First-principles data

| Compound | Symmetry | System | Method | Remark | Electron affinity [eV] |
|---|---|---|---|---|---|
| InGaZnO<sub>4</sub> (IGZO) | R3m, #160 | (11-20) facet, 6.6 Å thick layer | HSE06+D3(BJ) | - | 4.2 |
| Hg<sub>2</sub>SeTe(100) surface | P-4m2, #115 | 6.7 Å thick layer | HISS+SOC | - | 4.2 |
| Mg<sub>2</sub>AgGaS<sub>4</sub>(100) surface | I-42m, #121 | 14.2 Å thick layer | TASK | - | 3.8 |
| SrBiO<sub>3</sub>(11-20) surface | R-3, #148 | 9.1 Å thick layer | r²SCAN+D3(BJ)-ATM | - | 4.3 |
| Cd<sub>2</sub>Zn<sub>3</sub>S<sub>5</sub>(100) surface | C2, #5 | 8.8 Å thick layer | HISS | - | 3.9 |
| Ca2Hf3O8 | C2/m | (100) surface, 5.2 Å film | DFT-PBEsol | doubtful: two programs disagree under PBEsol | 1.1 |
| hexagonal cesium vanadium trichloride(11-20) surface | - | 7.2 Å thick layer | HSEsol | not the ground state | 1.7 |
| In<sub>2</sub>GaTeSe<sub>2</sub> | - | ultrathin sheet | DFT (LDA) | doubtful | 4.4 |
| ZnV<sub>2</sub>O<sub>6</sub> (zinc metavanadate) | Amm2, #38 | (110) facet, 3.7 Å thick layer | HISS | - | 4.5 |
| rhombohedral chromium(III) chloride | - | ultrathin sheet, layer count 2 | DFT-HSE06 | - | 4.6 |
| MgCd<sub>4</sub>Se<sub>2</sub>Te<sub>3</sub>(010) surface | Cm, #8 | 6.7 Å thick layer | HISS | - | 3.5 |
| HgZn<sub>3</sub>Te<sub>4</sub>(010) surface | Cm, #8 | 4.4 Å thick layer | DFT-PBEsol | - | 3.4 |
| Zn2GaPN4 | I-4 | (100) surface, 6.7 Å film | DFT-HSE06 | doubtful: the cell's symmetry or starting geometry may have kept it from a lower structure | 5.5 |
| CdHgO<sub>2</sub>(11-20) surface | R-3m, #166 | 7.0 Å thick layer | TPSS | - | 4.3 |
| N2SI2 | P21/c | sheet, 2 layers | r²SCAN+D3(BJ) | - | 3.8 |
| BaPdO3 | P63mc | (10-10) surface, 4.9 Å film | DFT-r2SCAN | - | 2.1 |
| InAlS<sub>2</sub>(110) surface | C2/m, #12 | 15.2 Å thick layer | DFT-PBEsol | - | 4.5 |
| W<sub>2</sub>S<sub>3</sub>Te | - | Se<sub>S</sub> defect (site 2 of 3) in a sheet, 16.7% Se-doped | WC | doubtful | 4.3 |
| Sb<sub>2</sub>Te<sub>5</sub> | C2/m, #12 | ultrathin sheet, 1L | optB86b-vdW | - | 4.5 |
| BiGaSe<sub>3</sub>(010) surface | P2<sub>1</sub>/m, #11 | 3.9 Å thick layer | DFT-HSE06 | - | 3.5 |
| RaI4 | P-1 | (100) surface, 5.8 Å film | DFT-HSE06 | - | 4.0 |
| CdZn<sub>2</sub>O<sub>3</sub>(100) surface | I-4m2, #119 | 9.9 Å thick layer | r²SCAN+D4 | - | 4.9 |
| Cd<sub>4</sub>MnS<sub>4</sub>Se(100) surface | I-4, #82 | 13.8 Å thick layer | DFT-PBEsol | - | 4.8 |
| ScSiTe<sub>3</sub> | P-31m, #162 | ultrathin sheet, 1L | r²SCAN+D3(BJ) | - | 4.7 |